First-principles data

When the reaction O-H* + HfCp2Cl2 → O-Hf(C5H5)Cl2* + CpH (HfCp2Cl2 = dichlorobis(cyclopentadienyl)hafnium) on amorphous MoO3 with 4.1 × 10¹⁴ OH/cm² (model of Mo native oxide) (1.46 nm² cell, gas at 10 Pa) is calculated with transition-state theory on optB88-vdW//r²SCAN+rVV10 (remark: r2SCAN+rVV10 missed its lab check on sticking probabilities; an upper limit; from a constrained structure, not a true saddle; one patch of a glass that a learned potential made; with estimated vibrations), the log10[k(250 °C)/s⁻¹] for the adsorbed precursor state reacting is 3.4.
We ran RPBE on a dangling bond of N3≡Si• type near the Si3N4 interface with both polar faces of Al0.25Ga0.75N (5.1 Å into the amorphous Si3N4 from interface 2, the N face, (000-1), of Al0.25Ga0.75N against Si3N4, total charge 0, reaction: Si-H + H′2 → Si-H′ + HH′) (remark: one path at one site in one model; not checked against measurements) and found that its E(initial) w.r.t. isolated passivated site (q = 0) + gas-phase H2 is 0.84 eV and its E(TS) w.r.t. isolated passivated site (q = 0) + gas-phase H2 is 2.98 eV.
We ran r2SCAN on interstitial H in amorphous In-Ga-Zn oxide (In:Ga:Zn = 1:1:2) (charge -1, as a hydroxyl whose O is bonded to Zn at 1.99 Å, Zn at 2.14 Å, In at 2.26 Å, with the next O 1.68 Å from H) (remark: a learned potential made the glass; this method's wavenumbers just missed their lab check) and found that its harmonic O–H stretch wavenumber is 3208 cm^-1, its O–H bond length is 0.989 Å and its Bader charge on H is 0.61 e.
We ran CCSD(T)//ωB97X-D3(BJ) on the reaction of SiH(CH3)3 with SiH4 to form CH3SiH(CH3)SiH3 and CH4 in the gas phase (remark: not checked against measurements) and found that its activation enthalpy at 298 K relative to the separated reactants on the singlet surface is 325.9 kJ mol⁻¹.
When an O atom (bonded to 4 In; 2.90 Å from the defect) at interstitial H (charge -1; as a hydroxyl; nearest metals Zn at 2.5 Å, In at 2.6 Å, In at 2.7 Å, In at 3.4 Å and In at 3.6 Å) in a-InGaZnO (In:Ga:Zn = 10:1:1) is calculated with r2SCAN (remark: not checked against measurements; a learned potential made the glass; it may ionize in a larger cell; metals trap two of the electrons, and in HSE06 such forms are almost never as stable as charge +1; includes a lasting rearrangement of the glass; without the cell's charged background, about 0.2 eV higher per unit of positive charge; with the core hole its sign may differ), the initial-state O 1s core-level binding energy shift relative to the O average in the defect-free film is 0.26 eV and the initial-state chemical shift of the O 1s XPS binding energy from the same atom's defect-free value is 0.04 eV.
When the reaction SiH2Cl2(g) → SiHCl2* + H* (dissociative adsorption; SiHCl2 goes to the Ge atom and H to the Si atom) at two neighbouring rebonded atoms at a step's foot (bare Si and bare Ge) on otherwise H-covered Si(001)-2×1 with rebonded SB steps (4.73 nm² cell) is calculated with rev-vdW-DF2//r²SCAN+rVV10 (remark: not checked against measurements), the E_ads before reaction (negative = bound) is -0.60 eV and the product energy referenced to the separated reactants is -2.38 eV.
When the polar Pca2₁ phase of Hf0.5Zr0.5O2 with 12.5 cat.% Sc and compensating vacancies on 3.12% of O sites ((111) film at +2% biaxial strain, one quasi-random Hf14Zr14Sc4O62 cell, single domain, axis 1 the long one and 3 along the polarization as counted from fluorite) is calculated with r²SCAN+rVV10 (remark: not checked against measurements; the polar phase is strongly distorted), the stiffness coefficient C44 is 40 GPa, the stiffness coefficient C55 is 24 GPa and the stiffness coefficient C66 is 54 GPa.
We ran PBE0-D3(BJ)//ωB97X-D3(BJ) on the electron-impact fragmentation of WSF3 gas into the cation WF3⁺ and the atomic anion S⁻ (remark: not checked against measurements; a ground state's spin is unsure) and found that its thermodynamic threshold (T = 0 K) is 11.36 eV.
We ran r²SCAN+rVV10 on a surface C atom (bonded to 3 H, and to F of the adsorbate; 0.8 Å above the adsorbate-free surface's top heavy atom) beside reacted F2 (split into CH3F (with CH3 from the slab, with no bond to the surface) and F (on Si)) on α-cristobalite SiO2(101) with 4.9 Si-CH3 per nm² (coverage 0.61 per nm²) (remark: other products may be lower) and found that its internuclear distance of the carbon-hydrogen bond is 1.09 Å and its length of the C-F bond to the adsorbed species is 1.40 Å.
We ran r²SCAN-D4//ωB97X-D3(BJ) on dissociative electron attachment to gas-phase IrH3 yielding H⁻ and IrH2 (remark: not checked against measurements) and found that its thermodynamic threshold (T = 0 K) is 2.52 eV.
When the gas-phase reaction V(SH)4 → V(SH)3 + SH is calculated with PBE0-D3(BJ), the V-S bond length to the leaving ligand in the reactant is 2.211 Å, the sum of Wiberg-Mayer bond orders to the leaving ligand is 1.09, the relaxed force constant (1/compliance constant) of the scissile bond is 214 N/m, the total Bader charge of the departing ligand in the reactant complex is -0.41 e and the vertical electronic dissociation energy (unrelaxed fragments) is 274 kJ mol⁻¹.
We ran HISS on a Si dangling bond (backed by two C and one N) near the interface of nitrided SiO2 on 4H-SiC(11-20) (0.6 Å into the 4H-SiC from interface 1, total charge 0, reaction: Si• + HF → Si-F + H) (remark: one path at one site in one model; the products have a lower arrangement; not checked against measurements) and found that its reverse activation energy is 1.26 eV and its total-energy change from initial to final state is -0.34 eV.
When a vacancy of O in monoclinic HfO2 in P21/c (charge +1, spin 1/2, on the O site with 3 Hf at a mean 2.08 Å, about C1 symmetry, nucleus: Hf with 6 O at 2.03 to 2.17 Å, 4.1 Å from the atom with the most spin) is calculated with DD-PBE0 on HSE06 geometries (remark: hardly checked against measurements for such a metal; the orbital term is left out, and may be large; the isotropic part lacks core polarization), the isotropic hyperfine coupling constant of ¹⁷⁷Hf is 106 MHz and the ¹⁷⁷Hf anisotropic hyperfine parameter b (A∥ = a + 2b) is 8.91 MHz.
We ran ωB97M-V/SMD//B3LYP-D4 on Si-N bond breaking by H2O (aqueous, Si3N4 cluster model SiF3-NHSiH3) (3 further explicit waters, in pure water, associative path) (remark: this method missed its lab check; no saddle was found, so a constrained structure stands in for it) and found that its electronic energy of the fourth saddle point (Si–N dissociation step) relative to the separated-reactant asymptote is -46.6 kJ mol⁻¹.
When the etch step *Au + *Cl → AuCl(g) (the Au is an adatom, and takes Cl from the terrace) on Cl-covered Au(111) (0.9 Cl atoms per nm² on the terrace) (1.16 nm² cell) is calculated with RPBE//r²SCAN+rVV10 (remark: not checked against measurements), the ΔE_rxn including desorption of the products is 0.87 eV, the reaction energy to the adsorbed products, before desorption is -0.30 eV and the E_des of the gaseous product is 1.17 eV.
When an O atom (bonded to 2 Ga and 2 Zn; to 2 Ga and 1 Zn without the defect; 3.10 Å from the defect) at an O vacancy holding two H (charge +2; as one H on metal and a hydroxyl; the missing O was bonded to 1 In, 1 Ga and 1 Zn; nearest metals Zn at 1.9 Å, Ga at 2.0 Å, In at 2.5 Å, Ga at 2.7 Å and Ga at 3.1 Å) in amorphous form of InGaZnO4 is calculated with LAK on r²SCAN geometries (remark: such values missed their lab check; a learned potential made the glass), the C_Q (e²qQ/h) of ¹⁷O is 2.02 MHz.
When the reaction In(CH3)3(g) + NH2* → NH(In(CH3)2)* + CH4(g) (exchange with a surface group; the two bonds swap partners) at a surface Al atom on otherwise adsorbate-free AlN(10-10) surface (a neighbouring N bears H, 1.23 nm² cell) is calculated with RPBE//r²SCAN+rVV10 (remark: not checked against measurements; the reference surface relaxed to a lower form; the surface rearranged as it relaxed), the E_ads before reaction (negative = bound) is -0.90 eV.
We ran RPBE//rev-vdW-DF2 on the CH2C(C)C(CH2)O/Ru(10-11) adsorption system (remark: the same calculation in rev-vdW-DF2 missed its lab check) and found that its formation energy referenced to gas-phase CH4, H2O and H2 is 6.33 eV.
When a pair made of N at the O position and Si at the In position in bixbyite indium oxide in No. 206 (charge 0, C1 symmetry, local vibrational mode: the highest of 7 found about its light atoms, shared by the defect's Si and N) is calculated with r2SCAN (remark: its lab check passed, but had no case like this; the structure may be metastable in r2SCAN), the harm. freq. is 878 cm^-1, the harmonic vibrational frequency with the defect's ¹⁴N replaced by ¹⁵N is 856 cm^-1 and the harmonic frequency with the defect's ²⁸Si replaced by ³⁰Si is 873 cm^-1.
We ran rev-vdW-DF2 on Mn on Hf's site in free-standing monolayer 1T-HfSe2 (remark: a lower bound, as the guest's own compounds aren't counted; not checked against measurements) and found that its E^f[D^0] at the Hf-rich limit, with α-Mn as the Mn reservoir is 3.13 eV and its E^f[D^0] at the Se-rich limit, with α-Mn as the Mn reservoir is -0.69 eV.
When Li at the Zn position in zinc oxide (ZnO) (net spin 1 μB at charge 0 and 0 μB at charge -1) is calculated with DD-r²SCAN (remark: this level is far from its measurements), the transition level ε(-/0) measured from the VBM is 0.65 eV and the transition level ε(-/0) measured down from the CBM is 2.70 eV. Experiment gives ZnO (P63mc) a defect level above the valence band of 800 meV (for Li, deep acceptor) and a defect level above the valence band of 0.15 eV (for Li, acceptor, shallower of two states, EPR).
We ran HSE06 on a vacancy of Hf in HfSiO4 in I41/amd (charge +2, spin 1, about C2 symmetry, nucleus: Hf with 8 O at 2.04 to 2.39 Å, 2.34 Å from the atom with the most spin, mean of 2 alike) (remark: the state is in doubt; the isotropic part lacks core polarization) and found that its isotropic hyperfine coupling constant of ¹⁷⁷Hf is -6.33 MHz and its ¹⁷⁷Hf anisotropic hyperfine parameter b (A∥ = a + 2b) is -0.27 MHz.
We ran r²SCAN-D4//ωB97X-D3(BJ) on the dissociative attachment process e + SiH2(AsH3) → H + SiH(AsH3)⁻ in the gas phase (remark: not checked against measurements; a ground state's spin is unsure) and found that its thermodynamic threshold (T = 0 K) is 2.36 eV.
When the gas-phase dissociative ionization e⁻ + GeCl2I → GeCl2 + I⁺ + 2 e⁻ is calculated with r²SCAN-D4//ωB97X-D3(BJ) (remark: not checked against measurements), the thermodynamic threshold (T = 0 K) is 11.37 eV.
We ran r²SCAN+rVV10 on rescaled r²SCAN geometries on a H interstitial in hexagonal titanium diboride (TiB2) in No. 191 (under 1 bar of H2, if no compound forms) (remark: not checked against measurements) and found that its log₁₀ solubility of H (H/host atomic ratio) at 100 °C is -24.5, its log₁₀ solubility of H (H/host atomic ratio) at 400 °C is -15.1 and its log₁₀ solubility of H (H/host atomic ratio) at 800 °C is -10.8.
We ran PBEsol ΔSCF on r²SCAN+rVV10 geometries on TiN(111), with a full layer of F in the places of the next N (remark: its lab check passed, but had no case like this; an idealized termination; its calibration, in a metal, may not carry over) and found that its titanium 2p3/2 photoemission binding energy E_b of the bulk interior line, on a Fermi-referenced scale anchored to one measured line is 454.76 eV.
We ran RPBE//rev-vdW-DF2 on the reaction CH2CCHCCH* → CH2CCHCC* + H* on Al/Ni-terminated NiAl(110) (remark: not checked against measurements) and found that its reaction energy at infinite separation of the adsorbed species is 0.28 eV.
When Hf on Ga's site next to N on O's site in β-Ga2O3 in C2/m (charge 0, at a 4-fold site of O and a 6-fold site of Ga, C1 symmetry) is calculated with r2SCAN, the d_min(N–Ga) at the defect is 1.851 Å and the total spin magnetic moment is 0 μB.
When the gas-phase dissociative ionization e⁻ + Zr(NEtMe)3 → Zr(NEtMe)2 + NEtMe⁺ (rearranged) + 2 e⁻ is calculated with B2GP-PLYP-D3(BJ)//ωB97X-D3(BJ) (remark: not checked against measurements; a ground state's spin is unsure), the thermodynamic threshold (T = 0 K) is 9.13 eV.
We ran r2SCAN on a Pt vacancy in cubic platinum dialuminide (PtAl2) in No. 225 (remark: this method missed its lab check on diffusion in compounds; a lower path may exist) and found that its migration energy barrier is 2.85 eV and its E_a of diffusion including the defect formation energy, stoichiometric compound at 300 °C is 4.65 eV.
When the gas-phase dissociative ionization e⁻ + GaEtCl → GaCl⁺ + C2H5 + 2 e⁻ is calculated with ωB97M-V//ωB97X-D3(BJ) (remark: not checked against measurements), the thermodynamic threshold (T = 0 K) is 10.56 eV.
We ran HSE06 on a pair made of Al at the Si position and a N vacancy in orthorhombic disilicon dinitride oxide (Si2N2O) in No. 36 (charge +1, spin 1/2, about C1 symmetry, nucleus: Si with 1 O at 1.59 Å and 2 N at 1.69 to 1.70 Å, with the most spin) (remark: this charge is never the stable one; not fully relaxed) and found that its net unpaired spin inside the atomic Voronoi polyhedron is 0.351 electrons, its s-orbital spin population in the atom's PAW sphere is 0.027 electrons, its net p-electron spin within the atom's projector augmented-wave sphere is 0.077 electrons and its N_d↑ − N_d↓ in the atom's PAW sphere is 0.017 electrons.